triclinic C18H28MnN6O2S2 (space group P-1, No. 2) by r²SCAN + SOC -> magnetic anisotropy constant 0.0039 MJ/m³, magnetic anisotropy energy 0.013 meV per magnetic atom
tetragonal VNi9Sb2 (space group P4/mmm, No. 123) by r²SCAN + SOC -> magnetic anisotropy constant 0.62 MJ/m³, magnetic anisotropy energy 0.14 meV per magnetic atom
monoclinic NiCu (space group Cm, No. 8) by r²SCAN + SOC -> magnetic anisotropy constant 0.87 MJ/m³, magnetic anisotropy energy 0.12 meV per magnetic atom
rhombohedral Zr3Fe8Sn (space group R3m, No. 160) by r²SCAN + SOC -> magnetic anisotropy constant -0.32 MJ/m³, magnetic anisotropy energy -0.045 meV per magnetic atom
monoclinic FeCo2ZnC (space group C2/m, No. 12) by r²SCAN + SOC -> magnetic anisotropy constant 0.23 MJ/m³, magnetic anisotropy energy 0.026 meV per magnetic atom
monoclinic Ca2Mn2N3 (space group C2/m, No. 12) by r²SCAN + SOC -> magnetic anisotropy constant 0.073 MJ/m³, magnetic anisotropy energy 0.021 meV per magnetic atom
cubic Ba3IrO6 (space group Fm-3m, No. 225) by r²SCAN + SOC -> magnetic anisotropy constant 1.54 MJ/m³, magnetic anisotropy energy 1.6 meV per magnetic atom
Sc3Co2Cd (space group P4/mmm) by r²SCAN + SOC -> magnetic anisotropy constant -0.067 MJ/m³, magnetic anisotropy energy -0.022 meV per magnetic atom
tetragonal MnPt3 (space group I4/mmm, No. 139) by r²SCAN + SOC -> magnetic anisotropy constant 7.48 MJ/m³, magnetic anisotropy energy 2.8 meV per magnetic atom
trigonal Tl3Zn2VF9 (space group P-3m1, No. 164) by r²SCAN + SOC -> magnetic anisotropy constant -0.0025 MJ/m³, magnetic anisotropy energy -0.0034 meV per magnetic atom
tetragonal Sc5Co4Ag (space group P4/mmm, No. 123) by r²SCAN + SOC -> magnetic anisotropy constant 0.0090 MJ/m³, magnetic anisotropy energy 0.0023 meV per magnetic atom
hexagonal Co6ZnAs4 (space group P-6m2, No. 187) by r²SCAN + SOC -> magnetic anisotropy constant 0.34 MJ/m³, magnetic anisotropy energy 0.098 meV per magnetic atom, magnetic anisotropy field 3.7 T, magnetic hardness parameter 2.82, bound on the energy product 11 kJ/m³
tetragonal Zr2CoRu (space group P4/mmm, No. 123) by r²SCAN + SOC -> magnetic anisotropy constant 0.023 MJ/m³, magnetic anisotropy energy 0.0098 meV per magnetic atom
hexagonal Zr3Co2Au3 (space group P-62m, No. 189) by r²SCAN + SOC -> magnetic anisotropy constant -0.16 MJ/m³, magnetic anisotropy energy -0.070 meV per magnetic atom
Ti5MnPt6 (space group Immm) by r²SCAN + SOC -> magnetic anisotropy constant 1.09 MJ/m³, magnetic anisotropy energy 1.2 meV per magnetic atom
tetragonal Fe4Ni15Cu (space group P4/mmm, No. 123) by r²SCAN + SOC -> magnetic anisotropy constant -0.19 MJ/m³, magnetic anisotropy energy -0.014 meV per magnetic atom
monoclinic C14H8Mn2N2O10 (space group P21/c, No. 14) by r²SCAN + SOC -> magnetic anisotropy constant 0.020 MJ/m³, magnetic anisotropy energy 0.023 meV per magnetic atom
tetragonal ScFe4Al8 (space group I4/mmm, No. 139) by r²SCAN + SOC -> magnetic anisotropy constant -0.19 MJ/m³, magnetic anisotropy energy -0.054 meV per magnetic atom
orthorhombic MgMnB4 (space group Cmmm, No. 65) by r²SCAN + SOC -> magnetic anisotropy constant 0.010 MJ/m³, magnetic anisotropy energy 0.0034 meV per magnetic atom
FeCo3 (space group Imma) by r²SCAN + SOC -> magnetic anisotropy constant 0.14 MJ/m³, magnetic anisotropy energy 0.0098 meV per magnetic atom, magnetic anisotropy field 0.16 T, magnetic hardness parameter 0.19, bound on the energy product 262 kJ/m³
monoclinic Ti4V2Ga3 (space group C2/m, No. 12) by r²SCAN + SOC -> magnetic anisotropy constant 0.0053 MJ/m³, magnetic anisotropy energy 0.0023 meV per magnetic atom
tetragonal Y2CoPt3Si4 (space group P-4m2, No. 115) by r²SCAN + SOC -> magnetic anisotropy constant 1.02 MJ/m³, magnetic anisotropy energy 1.1 meV per magnetic atom
trigonal FePd2 (space group P-3m1, No. 164) by r²SCAN + SOC -> magnetic anisotropy constant 0.19 MJ/m³, magnetic anisotropy energy 0.050 meV per magnetic atom, magnetic anisotropy field 0.45 T, magnetic hardness parameter 0.46, bound on the energy product 215 kJ/m³
RhPd8Au2 (space group C2/m) by r²SCAN + SOC -> magnetic anisotropy constant 0.15 MJ/m³, magnetic anisotropy energy 0.16 meV per magnetic atom, magnetic anisotropy field 1.3 T
tetragonal Cr2Ni9Rh (space group P4/mmm, No. 123) by r²SCAN + SOC -> magnetic anisotropy constant -0.26 MJ/m³, magnetic anisotropy energy -0.025 meV per magnetic atom
tetragonal Fe3NiRh12 (space group P4/mmm, No. 123) by r²SCAN + SOC -> magnetic anisotropy constant -0.88 MJ/m³, magnetic anisotropy energy -0.29 meV per magnetic atom
rhombohedral Mn3VSe8 (space group R-3m, No. 166) by r²SCAN + SOC -> magnetic anisotropy constant -1.37 MJ/m³, magnetic anisotropy energy -0.55 meV per magnetic atom
hexagonal Co2ZrIn (space group P63/mmc, No. 194) by r²SCAN + SOC -> magnetic anisotropy constant 0.32 MJ/m³, magnetic anisotropy energy 0.065 meV per magnetic atom
FeRhCu2 (space group I-4m2) by r²SCAN + SOC -> magnetic anisotropy constant 0.049 MJ/m³, magnetic anisotropy energy 0.015 meV per magnetic atom
YFe2Ga (space group Pmma) by r²SCAN + SOC -> magnetic anisotropy constant 0.65 MJ/m³, magnetic anisotropy energy 0.14 meV per magnetic atom, magnetic anisotropy field 2.2 T, magnetic hardness parameter 1.24, bound on the energy product 106 kJ/m³
monoclinic Ni4CuGa (space group C2/m, No. 12) by r²SCAN + SOC -> magnetic anisotropy constant 0.021 MJ/m³, magnetic anisotropy energy 0.0021 meV per magnetic atom
tetragonal CrFe4Co (space group P4/mmm, No. 123) by r²SCAN + SOC -> magnetic anisotropy constant -0.25 MJ/m³, magnetic anisotropy energy -0.018 meV per magnetic atom